Computed values

With DFT (PBE), we obtain for LiSbTe2 (P-3m1, #164) a lowest optical phonon at the zone centre (negative if imaginary) of 69.00 cm⁻¹.

With PET-OMAD-S (machine-learned potential), we obtain for Cd4ZnS3Se2 (Imm2) a lowest optical phonon at the zone centre (negative if imaginary) of 34.99 cm⁻¹.